Computed values

MgZn5Se4Te2 (space group No. 157), As(Se) defect (site 1 of 2), 1 in every 12 substituted
functional: r2SCAN
lattice constant a: 7.152 Å
cell length c: 6.835 Å
average of the 4 shortest interatomic distances from the doping site: 2.430 Å
relative change in volume per atom: -0.125 %

InGa5As4Sb2 (space group No. 156)
functional: r2SCAN
lattice constant a: 4.175 Å
cell length c: 20.47 Å

In2GaAs3 (space group No. 119), Cd(In) defect, 25% Cd-doped
functional: r2SCAN
lattice constant a: 4.163 Å
cell length c: 18.26 Å
average of the 4 shortest interatomic distances from the doping site: 2.624 Å
relative change in volume per atom: -0.563 %

TaMn2Ge (space group No. 123), Ga(Ge) defect, 12.5% Ga-doped
functional: PBEsol
lattice constant a: 4.087 Å
cell length c: 3.075 Å
average of the 8 shortest interatomic distances from the doping site: 2.576 Å
relative change in volume per atom: 0.213 %

Fr4Pd2SbAs (space group No. 38)
functional: r2SCAN
lattice constant a: 7.215 Å
unit cell dimension b: 11.79 Å
cell length c: 7.841 Å
density ρ: 6.481 g/cm^3
avg. NN distance rNN: 3.047 Å
As–neighbour distance averaged over the 2 closest atoms: 2.377 Å

ordered Hf0.5Ti0.5N (space group No. 12)
functional: r2SCAN
lattice constant a: 10.33 Å
unit cell dimension b: 3.113 Å
cell length c: 8.790 Å
density ρ: 9.935 g/cm^3
avg. NN distance rNN: 2.136 Å
conventional-cell β: 115.5 °

silicon carbide (space group No. 156), Cu(Si) defect (site 5 of 5), 1 in every 35 substituted
functional: r2SCAN
lattice constant a: 3.082 Å
cell length c: 12.61 Å
average of the 4 shortest interatomic distances from the doping site: 2.006 Å
relative change in volume per atom: 0.433 %

LaNiGe3 (space group I4mm), Sb substituting for Ge (5-fold site), 1 in 15
functional: r2SCAN
lattice constant a: 4.449 Å
cell length c: 9.716 Å
avg. dopant–NN distance: 2.476 Å
relative change in volume per atom: 2.300 %

Ni3AuC (space group No. 221), Ga(Au) defect, 1 in every 8 substituted
functional: PBEsol
lattice constant a: 3.781 Å
average of the 12 shortest interatomic distances from the doping site: 2.556 Å
relative change in volume per atom: -0.613 %

LuH2O2Cl (space group No. 62), S(O) defect (site 1 of 2), 1 in every 16 substituted
functional: HSE06
lattice constant a: 12.96 Å
unit cell dimension b: 3.531 Å
cell length c: 6.385 Å
avg. dopant–NN distance: 1.346 Å
relative change in volume per atom: 4.146 %

ordered Ga0.375Al0.625P (space group No. 160)
functional: r2SCAN
lattice constant a: 3.868 Å
cell length c: 75.78 Å

cadmium(II) iodide, 2D sheet
functional: r2SCAN
lattice constant a: 4.301 Å
thickness excluding van der Waals radii: 3.418 Å

ordered Mg0.25Cd0.75Te (space group No. 38), S(Te) defect (next to 2 Cd and 2 Mg), 1 in every 16 substituted
functional: r2SCAN
lattice constant a: 4.593 Å
unit cell dimension b: 9.176 Å
cell length c: 12.95 Å
average of the 4 shortest interatomic distances from the doping site: 2.559 Å
relative change in volume per atom: -2.169 %

Mg2AgAlS4 (space group No. 121)
functional: r2SCAN
lattice constant a: 5.718 Å
cell length c: 10.75 Å

Zr3SSe3Te2 (space group P3m1), As substituting for Te (site 1 of 2), 1 in 8
functional: r2SCAN+D3(BJ)
lattice constant a: 3.810 Å
cell length c: 18.99 Å
average of the 3 shortest interatomic distances from the doping site: 2.670 Å
relative change in volume per atom: -1.040 %

Al4B2As3Sb3 (space group No. 8), Se(As) defect (next to 1 B), 11.1% Se-doped
functional: r2SCAN
lattice constant a: 17.33 Å
unit cell dimension b: 3.992 Å
cell length c: 8.004 Å
avg. dopant–NN distance: 2.240 Å
relative change in volume per atom: 0.283 %

ZrNiCuAl (space group P-6m2), Ti substituting for Zr (8-fold site), 1 in 8
functional: r2SCAN
lattice constant a: 4.133 Å
cell length c: 7.950 Å
average of the 8 shortest interatomic distances from the doping site: 2.644 Å
relative change in volume per atom: -1.127 %

ScHfAu4 (space group C2/m)
functional: r2SCAN
lattice constant a: 9.407 Å
unit cell dimension b: 3.551 Å
cell length c: 7.103 Å
density ρ: 15.29 g/cm^3
avg. NN distance rNN: 2.882 Å
conventional-cell β: 112.2 °

MnFe5Ni4 (space group No. 99)
functional: PBEsol
lattice constant a: 2.437 Å
cell length c: 18.11 Å
density ρ: 8.779 g/cm^3
avg. NN distance rNN: 2.437 Å
smallest interatomic separation: 2.437 Å

Sb2Se2Te (space group R3m), Cl substituting for Se (6-fold site), 1 in 14
functional: r2SCAN+D3(BJ)
lattice constant a: 4.157 Å
cell length c: 29.29 Å
average of the 6 shortest interatomic distances from the doping site: 3.104 Å
relative change in volume per atom: 1.237 %

Hf4S4SeTe3 (space group No. 156), Nb(Hf) defect (next to 3 S and 3 Se), 1 in every 12 substituted
functional: r2SCAN+D3(BJ)
lattice constant a: 3.727 Å
cell length c: 25.18 Å
average of the 6 shortest interatomic distances from the doping site: 2.584 Å
relative change in volume per atom: -1.465 %

LuPdPb (space group P-62m)
functional: r2SCAN
remark: doubtful: the k-mesh, or the interpolation on it, may be too coarse
lattice constant a: 7.666 Å
cell length c: 3.854 Å

BeZn4Te5 (space group No. 160), Ga(Zn) defect (site 3 of 4), 1 in every 16 substituted
functional: r2SCAN
lattice constant a: 4.271 Å
cell length c: 52.53 Å
average of the 4 shortest interatomic distances from the doping site: 2.756 Å
relative change in volume per atom: 0.954 %

Zr5Sn3Si (space group No. 193), Sb(Sn) defect, 1 in every 12 substituted
functional: r2SCAN
lattice constant a: 8.674 Å
cell length c: 5.870 Å
average of the 13 shortest interatomic distances from the doping site: 3.223 Å
relative change in volume per atom: -0.172 %

ordered Hf0.8Ti0.2N (space group No. 87)
functional: r2SCAN
lattice constant a: 7.084 Å
cell length c: 4.483 Å
density ρ: 12.28 g/cm^3
avg. NN distance rNN: 2.221 Å
smallest interatomic separation: 2.216 Å

chalcopyrite zinc tin phosphide (space group No. 122), B(Sn) defect, 1 in every 10 substituted
functional: r2SCAN
lattice constant a: 5.580 Å
cell length c: 11.16 Å
average of the 4 shortest interatomic distances from the doping site: 2.055 Å
relative change in volume per atom: -3.876 %

La6Rh2CoPt (space group R3)
functional: r2SCAN
lattice constant a: 7.165 Å
cell length c: 19.75 Å

tin(IV) sulfide (space group No. 166), Sc(Sn) defect (site 2 of 2), 1 in every 12 substituted
functional: r2SCAN+D3(BJ)
lattice constant a: 3.676 Å
cell length c: 52.31 Å
average of the 6 shortest interatomic distances from the doping site: 2.570 Å
relative change in volume per atom: -1.506 %

Ir2InO6 (space group No. 162)
functional: r2SCAN
lattice constant a: 5.154 Å
cell length c: 4.556 Å

IrRhNiAl3 (space group No. 156), Hg(Al) defect (next to 3 Ir, 2 Ni and 3 Rh), 1 in every 18 substituted
functional: r2SCAN
lattice constant a: 4.205 Å
cell length c: 5.153 Å
average of the 8 shortest interatomic distances from the doping site: 2.689 Å
relative change in volume per atom: 1.764 %

HfZr2PtSe8 (space group No. 10)
functional: r2SCAN+D3(BJ)
lattice constant a: 6.135 Å
unit cell dimension b: 3.767 Å
cell length c: 12.54 Å

hexagonal gadolinia
functional: PBEsol
lattice constant a: 3.705 Å
cell length c: 5.834 Å